First-principles data

Rb$_{2}$KScH$_{6}$ (space group Fm$\bar{3}$m) by DFT-r2SCAN => energy offset between the first and second valence bands 0.00 eV